Computed values

Task: estimate the r2SCAN result for trigonal CrHg8P15 (P3m1).
Answer: atomic volume 22.6 Å3/atom